Simulation summary

a-InGaZnO4 (cooling rate 270 K/ps), O atom (bonded to 2 In, 1 Ga and 1 Zn; 3.90 Å from the defect) at an O vacancy (charge +2; the missing O was bonded to 2 In and 1 Ga; nearest metals Ga at 2.1 Å, In at 2.4 Å, In at 2.8 Å, Ga at 3.5 Å and In at 3.8 Å) | HSE06 on r2SCAN geometries (remark: such values missed their lab check; a learned potential made the glass; includes a lasting rearrangement of the glass) | oxygen-17 quadrupolar coupling C_Q: -3.85 MHz